Computed values

a-SiO₂ slab with 4.1 surface OH per nm², bis(1-dimethylamino-2-propoxo)copper adsorbed, lateral cell area: 1.45 nm² | r2SCAN+rVV10 (remark: one patch of a glass that a learned potential made; the slab has a lower form) | shortest distance from the molecule's O to the surface's H 1.37 angstrom | Bader net charge of the adsorbate 0.20 e